First-principles data

Within r2SCAN ΔSCF on r2SCAN+rVV10 geometries, a Cl atom (bonded to Hf, and to Hf of the surface) of intact adsorbed HfCp2Cl2 on hydroxylated monoclinic HfO2(-111), with 2.3 terminal OH and 2.3 bridging OH per nm² (coverage 0.76 per nm²) (remark: not checked against measurements) is found to have a core-level Cl 2p3/2 binding-energy shift (relative to Cl bonded to Hf in gaseous HfCp2Cl2) of -0.77 eV, an initial-state part of the Cl 2p3/2 shift (relative to Cl bonded to Hf in gaseous HfCp2Cl2) of 0.44 eV and a final-state (screening) part of the Cl 2p3/2 shift (relative to Cl bonded to Hf in gaseous HfCp2Cl2) of -1.21 eV.

The band of the bend of CH bonded to two C and Ru (mixed with the C-C stretch of CH bonded to two C and Ru; bend of CH bonded to two C and two Ru; the 3rd highest in wavenumber of 6 such; 2 modes per cell) at the reacting site before the step C5H5* → C5H4* + H* (earlier: Cp is adsorbed alone) on pristine Ru(0001) slab (simulation cell of 1.0 nm²) was studied in r2SCAN+rVV10 (remark: such values missed their lab check in r2SCAN+rVV10), where its harmonic freq. (intensity-weighted avg.) equals 1051 cm⁻¹.

Within r2SCAN on r2SCAN+rVV10 geometries, a surface O atom (bonded to 2 Zn, and to Al of the adsorbate; 0.2 Å above the adsorbate-free surface's top heavy atom) beside the adsorbed product of the step O-H* + AlMe2(OiPr) → O-AlMe(OiPr)* + CH4 on hydroxylated wurtzite ZnO(0001) (5.6 bridging OH/nm²) (θ = 0.92 nm⁻²) (remark: the slab has an unscreened polarization field; the product may have lower forms) is found to have an initial-state Bader charge of O (no core hole) of -1.45 e and a Bader atomic charge q(O) in the core-hole final state, hole charge counted of -0.86 e.

Within DFT-LDA, cation-deficient rocksalt Zn0.67Mg0.33O with 4.17% Ga and 2.08% compensating vacancies on the cation sublattice (relaxed lattice parameters and positions (zero stress), one Zn29Mg16Ga2O48 SQS, no configurational averaging) (remark: not checked against measurements) is found to have a unit-cell parameter a of 4.192 Å.

Within ωB97X-D3(BJ), the gas-phase protolysis Rh(C2H4)2(acac) + N2H4 → Rh(NH2NH)(C2H4)2 + Hacac (Hacac: acetylacetone (enol), acac: acetylacetonate) is found to have a molar activation entropy from infinitely separated reactants along the singlet reaction path at 1 bar and 298 K of -164.5 J/(mol K) and a zero-point energy correction to the activation enthalpy from separated reactants (singlet pathway) of 1.0 kJ mol⁻¹.

An O atom (bonded to 3 Ga; 2.62 Å from the defect) at an O vacancy holding one H (charge -1; as H on metal; the missing O was bonded to 2 Ga and 1 Zn; nearest metals Ga at 1.6 Å, Zn at 1.8 Å, Ga at 3.1 Å, Zn at 3.4 Å and Ga at 3.5 Å) in amorphous oxide of Ga and Zn in the atomic ratio 2:1 was studied in r²SCAN (remark: such values missed their lab check; a learned potential made the glass; metals trap two of the electrons), where its C_Q (e²qQ/h) of ¹⁷O equals 4.57 MHz and its quadrupole asymmetry parameter η equals 0.63.

A Ga atom (bonded to 4 O; 3.69 Å from the defect) at an O vacancy holding two H (charge +2; as one H on metal and a hydroxyl; the missing O was bonded to 2 In and 1 Ga; nearest metals Ga at 1.9 Å, In at 2.7 Å, Ga at 3.0 Å, Ga at 3.2 Å and In at 3.4 Å) in amorphous In-Ga oxide (In:Ga = 1:2) was studied in r²SCAN (remark: not checked against measurements; a learned potential made the glass; without the cell's charged background, about 0.2 eV higher per unit of positive charge; with the core hole its sign may differ), where its initial-state Ga 1s binding energy relative to the average for gallium in the defect-free film equals -0.51 eV and its initial-state contribution to the Ga 1s binding energy shift, referenced to the same atom with no defect present equals 0.09 eV.

Within RPBE, an individual Cl atom on the (100) surface of Ir (remark: the same calculation in r2SCAN+rVV10 missed its lab check on barriers) is found to have a surface migration energy by the hopping mechanism, easiest direction of 0.266 eV.

An O atom (bonded to 1 In, 1 Ga and 2 Zn; 2.64 Å from the defect) at an O vacancy with one H 3.6 Å away (charge -1; as H on metal; the missing O was bonded to 3 In; the metals nearest to the vacant site are Ga at 1.7 Å, In at 1.7 Å, In at 2.3 Å, In at 3.1 Å and In at 3.1 Å) in non-crystalline In–Ga–Zn oxide with [In]:[Ga]:[Zn] = 3:1:1 was studied in r²SCAN (remark: not checked against measurements; a learned potential made the glass; it may ionize in a larger cell; metals trap two of the electrons, and in HSE06 such forms are almost never as stable as charge +1; without the cell's charged background, about 0.2 eV higher per unit of positive charge; with the core hole its sign may differ), where its initial-state O 1s binding energy relative to the average for oxygen in the defect-free film equals 0.34 eV and its initial-state contribution to the O 1s binding energy shift, referenced to the same atom with no defect present equals 0.20 eV.

Within GGA-PBEsol, the band of the Si-O stretch of O bonded to Hf and Si (mixed with the antisymmetric Hf-O stretch of O bonded to Hf and Si; Si-O stretch of OH bonded to Si; the lower in wavenumber of 2 such; one mode per cell) at the reacting site after the step O-H* + O-HfI3* → (O)2HfI2* + HI (earlier: HfI4 binds at O-H and loses I as HI) on amorphous SiO2 surface with 4.1 OH groups per nm² (simulation cell of 1.5 nm²) (remark: one small patch, and a learned potential made the glass; the product may have lower forms) is found to have a ⟨d⟩ of the stretching bonds of 1.626 Å.

The ligand transfer F* + AlCl(CH3)2 → Cl* + AlF(CH3)2, which hands Cl to a top Si atom (originally bonded to 3 N and 1 F) on β-Si3N4(0001) with 6.0 F and 6.0 NH per nm² (1.50 nm² cell) was studied in r2SCAN+rVV10, where its r(Cl-Si) at the TS, bond formed equals 2.35 Å, its r(Al-F) at the TS, bond formed equals 1.76 Å, its r(Al-Cl) at the TS, bond broken equals 2.30 Å, its r(F-Si) at the TS, bond broken equals 2.37 Å and its lower bound on the imaginary frequency of the transition state equals 151 cm⁻¹.

Within HSE, interstitial O in amorphous In-Zn oxide (In:Zn = 2:1) (at a site where it rests at charge 0 as a peroxide ion, with O bonded to In at 2.26 Å, In at 2.31 Å, In at 2.34 Å, and O bonded to In at 2.22 Å, In at 2.33 Å, Zn at 2.47 Å) (remark: a learned potential made the glass; not checked against measurements, and a related check on crystals missed; a single hole may be bound too weakly; one site in one model; includes a lasting rearrangement of the glass) is found to have an effective electron–electron correlation energy U of -0.72 eV.

Within LAK on r2SCAN geometries, an O atom (bonded to 2 In and 1 Ga at 1.84 to 2.17 Å) in amorphous In-Ga-Zn oxide (In:Ga:Zn = 2:1:3) (defect-free, quenched sample 6) (remark: such values missed their lab check; a learned potential made the glass) is found to have a C_Q (e²qQ/h) of ¹⁷O of 4.16 MHz.

Within r2SCAN+rVV10 with HSE06 band edges, a Ta interstitial defect (Ta(i)) in As2Se3 (diarsenic triselenide) [C2/m] (remark: a lower state may be missing; the guest may have taken a host atom's site; spin-orbit coupling matters here, and is left out; less sure for a partly filled d or f shell; a charge may not be stable; an unsure finite-size correction; this method missed its lab check) is found to have an ε(4+/5+) − Ev of 0.07 eV and an Ec − ε(4+/5+) of 0.99 eV.

the reaction Rh(acac)3* → Rh(CH3C(O)CHC(CH2)O)(acac)2* + H* on Rh(111) predosed with 15.9 Zn per nm² (1.57 nm² cell, acac: acetylacetonate) was studied in rev-vdW-DF2, where its d(C–H) at the transition state for the bond being cleaved equals 1.69 Å, its TS imaginary mode frequency with a frozen slab (absolute value) equals 1081 cm⁻¹, its transition-state net Bader charge of the adsorbate equals -0.65 e and its ΔZPE‡ (forward) equals -0.24 eV.

Within ωB97M-V//ωB97X-D3(BJ), gaseous CoCp(CO)(NMe3) (name: carbonyl(cyclopentadienyl)(trimethylamine)cobalt) (remark: a ground state's spin is unsure) is found to have a Co 3d contribution to the orbital from which the electron is removed in vertical ionisation of 46 %, a C 2p contribution to the orbital from which the electron is removed in vertical ionisation of 37 %, a N 2p contribution to the orbital from which the electron is removed in vertical ionisation of 6 %, a C 2s contribution to the orbital from which the electron is removed in vertical ionisation of 4 % and a r_rms (ionized orbital, vertical ionization) of 1.8 Å.

An O substitutional on As (O(As)) in cubic aluminium arsenide (M_tot = 0 μ_B at q = +1, M_tot = 1 μ_B at q = 0) was studied in HSE, where its ΔQ in the one-dimensional configuration coordinate diagram (+1/0) equals 2.99 amu^½ Å and its maximum atomic displacement between charge states +1 and 0 equals 0.52 Å.

Within HSE, an O vacancy near the interface of amorphous Al2O3 on ZnO(11-20) (5.6 Å into the ZnO from interface 2, at a site bonded to 4 Zn) (remark: one site in one model) is found to have a M_tot (spin) for charge state 0 of 0.00 μ_B and a smallest Zn-Zn interatomic distance across the vacant site (charge state 0) of 2.86 Å.

A pair made of a Fe substitutional on Ga and a Sc substitutional on Ga (Fe(Ga)–Sc(Ga)) in α-gallium mononitride (charge +1, spin 2, about C1 symmetry, nucleus: Ga with 4 N at 1.93 to 2.01 Å, 3.15 Å from the atom with the most spin) was studied in DD-PBE0 on HSE06 geometries (remark: the isotropic part lacks core polarization), where its isotropic hyperfine parameter a(⁶⁹Ga) equals 19.0 MHz and its ⁶⁹Ga anisotropic hyperfine parameter b (A∥ = a + 2b) equals -0.06 MHz.

gaseous SiClBrI2 (name: bromochlorodiiodosilane) was studied in binary-encounter-Bethe (BEB) theory on G0W0 levels//ωB97X-D3(BJ) (remark: not checked against measurements), where its Maxwellian electron-impact ionization rate coefficient at Te = 2 eV equals 7.8e-16 m³/s, its Maxwellian electron-impact ionization rate coefficient at Te = 3 eV equals 6.2e-15 m³/s, its Maxwellian electron-impact ionization rate coefficient at Te = 5 eV equals 3.8e-14 m³/s and its Maxwellian electron-impact ionization rate coefficient at Te = 10 eV equals 1.8e-13 m³/s.

Within r2SCAN+rVV10, a Ni atom (bonded to 6 C, and to Si and Co of the surface) of intact adsorbed NiCp2 on clean Si-Co-Si trilayer-terminated CoSi2(111) (θ = 0.91 nm⁻²) (remark: partly dissociated, with a bond stretched by over 18%) is found to have a shortest Ni–C bond of 2.05 Å, a longest Ni–C bond of 2.16 Å, a nickel–silicon bond distance to the surface of 2.30 Å, a nickel–cobalt bond distance to the surface of 2.77 Å and a height relative to the topmost heavy atom of the surface before adsorption of 2.0 Å.

Within rev-vdW-DF2, one iridium atom incorporated substitutionally on the titanium sublattice 1.0 Å beneath the C49-TiSi2(021) surface terminated by silicon (a < c < b setting) (remark: this method missed its lab check on pure metals; the real surface would probably be partly covered by its own adatoms) is found to have a substitutional energy of Ir at the Ti site (μ_Ir and μ_Ti from the pure solids) of 0.55 eV and an E_seg (vs. equivalent site 4.5 Å deep, negative when this site is preferred) of -1.66 eV.

The band of the O-H stretch of hydrogen-bonded OH bonded to Ga and In (one mode per cell) at the reacting site after the step O-H* + HfCl4 → O-HfCl3* + HCl on amorphous InGaZnO4 surface with 6.9 OH groups per nm² (simulation cell of 1.2 nm²) was studied in GGA-PBEsol (remark: such values missed their lab check in r2SCAN+rVV10; one small patch, and a learned potential made the glass; the product may have lower forms), where its vibrational frequency in the harmonic approximation equals 2978 cm⁻¹.

Within rev-vdW-DF2, free-standing 1T-SnS2 ML with CO in place of one S atom (remark: the same atoms are lower as another defect; such values missed their lab check) is found to have an ε(1+/2+) − Ev of -0.36 eV, an Ec − ε(1+/2+) of 1.84 eV and a vacuum-referenced (+2/+1) charge transition level of -7.30 eV.